First-principles data

diamond-cubic germanium (#227), (S_Ge + V_Ge) complex, at the measured lattice, charge -1, spin 1/2, about Cs symmetry, nucleus: Ge with 4 Ge at 2.46 to 2.53 Å, 2.53 Å from the atom with the most spin, mean of 2 alike / r2SCAN on HSE06 geometries (remark: probably depends on the cell's size; sensitive to the k-mesh) / N↑ − N↓ in the atom's Voronoi cell: 0.066 electrons
4H-silicon carbide (#186), (P_Si + Ti_Si) complex, 4H polytype, charge 0, spin 1/2, on the quasi-cubic site of Si and the quasi-cubic site of Si, about C1 symmetry, nucleus: Ti with 4 C at 2.02 to 2.11 Å, part of the defect and with the most spin / HSE06 / N↑ − N↓ in the atom's Voronoi cell: 0.812 electrons / site-projected net spin of s character (PAW sphere): 0.008 electrons / PAW-sphere p spin population of the atom: 0.005 electrons / integrated d spin density inside the atomic PAW sphere: 0.750 electrons
HfO2 (Pca21), Si on Hf's site next to Ti on Hf's site, charge +1, spin 1/2, about C1 symmetry, nucleus: Hf with 7 O at 2.00 to 2.58 Å, 2.58 Å from the atom with the most spin / PBEsol on HSE06 geometries (remark: a lower, rearranged state exists; the electron may be partly the host's own) / N↑ − N↓ in the atom's Voronoi cell: -0.003 electrons
diamond cubic Si (Fd-3m), Au on Si's site next to Ga on Si's site, charge 0, spin 1, about C3v symmetry, nucleus: Si with 3 Si at 2.34 to 2.36 Å and 1 Au at 2.42 Å, 2.42 Å from the atom with the most spin, mean of 3 alike / DD-PBE0 on HSE06 geometries (remark: the ground state is unsure) / N↑ − N↓ in the atom's Voronoi cell: 0.231 electrons
zinc-blende indium phosphide (#216), (S_P + V_P) complex, charge +1, spin 1/2, about C1 symmetry, nucleus: In with 3 P at 2.56 to 2.60 Å and 1 In at 3.22 Å, with the most spin / r2SCAN on HSE06 geometries (remark: this charge is never the stable one) / N↑ − N↓ in the atom's Voronoi cell: 0.264 electrons
theta-alumina, (F_O + N_O) complex, charge -1, spin 1/2, on the O site with 3 Al at a mean 1.83 Å and the O site with 4 Al at a mean 1.93 Å, about C1 symmetry, nucleus: F with 2 Al at 1.82 to 1.89 Å, part of the defect, 1.82 Å from the atom with the most spin / PBEsol on HSE06 geometries (remark: this charge is never the stable one) / N↑ − N↓ in the atom's Voronoi cell: 0.070 electrons
zinc-blende gallium arsenide, (As_Ga + B_Ga) complex, charge +1, spin 1/2, about Cs symmetry, nucleus: Ga with 4 As at 2.45 to 2.46 Å, 10.52 Å from the atom with the most spin / r2SCAN on HSE06 geometries / N↑ − N↓ in the atom's Voronoi cell: 0.010 electrons
zinc-blende GeSi, Cr_Si center, an ordered alloy, charge 0, spin 1, about Td symmetry, nucleus: Si with 4 Ge at 2.39 to 2.40 Å, 3.92 Å from the atom with the most spin, mean of 12 alike / HSE06 (remark: may be spin-contaminated) / N↑ − N↓ in the atom's Voronoi cell: -0.018 electrons / site-projected net spin of s character (PAW sphere): 0.001 electrons / PAW-sphere p spin population of the atom: -0.005 electrons / integrated d spin density inside the atomic PAW sphere: -0.002 electrons
zinc-blende gallium phosphide, Cu_Ga center, charge 0, spin 1, about C3v symmetry, nucleus: Ga with 4 P at 2.34 to 2.37 Å, 3.9 Å from the atom with the most spin, mean of 3 alike / DD-PBE0 on HSE06 geometries (remark: sensitive to the k-mesh) / N↑ − N↓ in the atom's Voronoi cell: 0.001 electrons
wurtzite aluminum nitride (#186), (Ge_Al + V_Al) complex, charge +1, spin 3/2, about Cs symmetry, nucleus: Al with 4 N at 1.87 to 1.88 Å, 1.88 Å from the atom with the most spin, mean of 2 alike / r2SCAN on HSE06 geometries / N↑ − N↓ in the atom's Voronoi cell: -0.001 electrons
monoclinic ZrO2 (P21/c), Nb on Zr's site next to interstitial H, charge -1, spin 1/2, about C1 symmetry, nucleus: Nb with 1 H at 1.77 Å and 7 O at 2.08 to 2.34 Å, part of the defect and with the most spin / HSE06 / N↑ − N↓ in the atom's Voronoi cell: 0.787 electrons / site-projected net spin of s character (PAW sphere): 0.005 electrons / PAW-sphere p spin population of the atom: 0.006 electrons / integrated d spin density inside the atomic PAW sphere: 0.774 electrons
rutile (titanium dioxide), Ir_Ti center, charge +2, spin 3/2, about D2h symmetry, nucleus: Ti with 6 O at 1.86 to 2.06 Å, 3.06 Å from the atom with the most spin, mean of 2 alike / PBEsol on HSE06 geometries / N↑ − N↓ in the atom's Voronoi cell: 0.011 electrons